HSE06+D3(BJ) predicts that a sheet of monoclinic Al3B5N5P3 in Cm (2 layers) has an effective mass of electrons of 0.60 m₀.

HISS predicts that orthorhombic S3Ti in Cmcm has an effective mass of electrons of 0.72 m₀.

PBEsol gives Rb2Cs2Au8As3P in C222 (remark: doubtful) an effective mass of electrons of 0.27 m₀.

TASK predicts that YLuSb2O8 in C2 has an effective mass of electrons of 0.47 m₀.

r²SCAN+rVV10 predicts that a sheet of rhombohedral PtSe6Sn2 in R-3 (2 layers) (remark: doubtful: two programs disagree under rev-vdW-DF2) has an effective mass of electrons of 0.72 m₀.

r²SCAN predicts that monoclinic AlSc3Se4Te2 in C2 (remark: doubtful) has an effective mass of electrons of 0.58 m₀.

rVV10 predicts that monoclinic Mo2SSe2Te in Cm (remark: doubtful) has an effective mass of electrons of 0.64 m₀.

r²SCAN+D3(BJ) predicts that a sheet of GaAlS3 in Cmc21 (2 layers) has an effective mass of electrons of 0.35 m₀.

r²SCAN predicts that tetragonal AsIn4PSb2 in I-4 (remark: doubtful: the gap is so narrow that the bands may be inverted) has an effective mass of electrons of 0.02 m₀.

r²SCAN+SOC gives monoclinic PSbSnSr2 in P2_1/m an effective mass of electrons of 0.20 m₀.

MVS predicts that monoclinic AsBi3Te3 in P2_1/m has an effective mass of electrons of 0.37 m₀.

vdW-DF-cx gives rhombohedral Au3KNa2P2 in R-3m an effective mass of electrons of 0.24 m₀.

r²SCAN+rVV10 gives orthorhombic CoPSe in Pca2_1 an effective mass of electrons of 1.47 m₀.

r²SCAN+D4 predicts that orthorhombic AsCdPSr2 in Cmc2_1 has an effective mass of electrons of 0.17 m₀.

HISS predicts that tetragonal Ga2SSi in I-42d has an effective mass of electrons of 0.43 m₀.

r²SCAN gives tetragonal Br2ClIn2K in I4/mmm an effective mass of electrons of 0.33 m₀.

r²SCAN gives fergusonite GdNbO4 (remark: doubtful) an effective mass of electrons of 1.25 m₀.

WC gives tetragonal As4BeCdGe2 in I-4 (remark: doubtful: the gap is so narrow that the bands may be inverted) an effective mass of electrons of 0.03 m₀.

r²SCAN predicts that tetragonal Cl5Cs2In in I4mm has an effective mass of electrons of 0.67 m₀.

r²SCAN predicts that orthorhombic AgSTeY in Cmm2 has an effective mass of electrons of 0.35 m₀.

r²SCAN+rVV10 predicts that a sheet of monoclinic InSbSn2Te5 in P2_1 (2 layers) (remark: doubtful: differences from other cells or methods may come from unequal k-meshes, smearings or other settings) has an effective mass of electrons of 0.39 m₀.

HLE16 predicts that monoclinic AgCd2Cu3I8 in C2 has an effective mass of electrons of 0.61 m₀.

rSCAN gives RbKNa2Se2 in P4mm an effective mass of electrons of 0.26 m₀.

PBEsol predicts that tetragonal AuGaMg2Se4 in I-42m has an effective mass of electrons of 0.10 m₀.

r²SCAN gives monoclinic Ba2GeO4 in P2_1/m an effective mass of electrons of 0.44 m₀.

HISS predicts that monoclinic CdI2O2Pb2 in C2/m has an effective mass of electrons of 0.43 m₀.

HSE06 gives rhombohedral Cl6K3Y in R-3 an effective mass of electrons of 0.48 m₀.

r²SCAN+D3(BJ)-ATM gives monoclinic Ba5Bi2O2 in C2/m an effective mass of electrons of 0.77 m₀.

TASK predicts that a sheet of VPO5 in P4/nmm (2 layers) has an effective mass of electrons of 2.52 m₀.

SCAN predicts that InGa3Al8As12 in Cm (remark: doubtful) has an effective mass of electrons of 0.33 m₀.

r²SCAN+D3(BJ) predicts that a sheet of monoclinic Hf2Pt3S7Se3 in Cm (2 layers) has an effective mass of electrons of 0.48 m₀.

r²SCAN gives Cs2NaMnH6 in P-3m1 an effective mass of electrons of 1.47 m₀.